Computed values

PBEsol gives KHI<sub>2</sub> (I4/mcm, no. 140) (under biaxial strain of +1.5% in the (001) plane) an E<sub>strain</sub> of 1.306 meV/atom and an average in-plane stress (tensile positive) of 0.406 GPa.
PBEsol predicts that Na<sub>2</sub>ThAs<sub>2</sub> (P-3m1, no. 164) (ε<sub>biax</sub> = +2.4% in the (11-20) plane, all other strains zero) has an E<sub>strain</sub> of 8.832 meV/atom and an average in-plane stress (tensile positive) of 2.130 GPa.
PET-OMAD-S+D3(BJ) (machine-learned potential) gives cubic indium nitride (under biaxial strain of -1.2% in the (001) plane) an E<sub>strain</sub> of 1.889 meV/atom and an average in-plane stress (tensile positive) of -1.670 GPa.
PBEsol predicts that YInGe2O7 (C2) (-1% biaxial strain in the (001) plane) has an E<sub>strain</sub> of 1.469 meV/atom and an average in-plane stress (tensile positive) of -1.767 GPa.
PET-OMAD-S (machine-learned potential) predicts that CaCuPtSi<sub>2</sub> (I-4m2, no. 119) (under biaxial strain of +1.2% in the (001) plane) has an E<sub>strain</sub> of 1.981 meV/atom and an average in-plane stress (tensile positive) of 1.627 GPa.
HSE06 predicts that GeSb2Se2Te2 (R-3m) (-1% biaxial strain in the (10-10) plane) has an E<sub>strain</sub> of 2.131 meV/atom and an average in-plane stress (tensile positive) of -1.088 GPa.
PBEsol+D3 predicts that potassium hydrosulfide (P2<sub>1</sub>/m, no. 11) (under biaxial strain of -2.4% in the (001) plane) has an E<sub>strain</sub> of 3.855 meV/atom and an average in-plane stress (tensile positive) of -1.165 GPa.
r2SCAN+SOC gives AgCNS (R3m, no. 160) (uniaxial strain ε = +1.5% along [1-100]) an E<sub>strain</sub> of 0.127 meV/atom and a uniaxial tensile stress (negative in compression) of 0.123 GPa.
r²SCAN predicts that calcium nitride (P-3m1, no. 164) (under biaxial strain of +1.2% in the (10-10) plane) has an E<sub>strain</sub> of 0.841 meV/atom and an average in-plane stress (tensile positive) of 0.653 GPa.
MACE-MPA-0 (machine-learned potential) predicts that Ba<sub>3</sub>Sc<sub>2</sub>Cu<sub>2</sub>O<sub>5</sub>S<sub>2</sub> (I4/mmm, no. 139) (uniaxial strain ε = -0.75% along [001]) has an E<sub>strain</sub> of 0.206 meV/atom and a uniaxial tensile stress (negative in compression) of -0.518 GPa.
LDA gives MgGeP<sub>2</sub>O<sub>8</sub> (C2/m, no. 12) (uniaxial strain ε = +1% along [001]) an E<sub>strain</sub> of 0.378 meV/atom and a uniaxial tensile stress (negative in compression) of 1.182 GPa.
HSE06 predicts that Cu<sub>3</sub>AsSe<sub>4</sub> (I-42m, no. 121) (uniaxial strain ε = +1.6% along [001]) has an E<sub>strain</sub> of 0.808 meV/atom and a uniaxial tensile stress (negative in compression) of 0.756 GPa.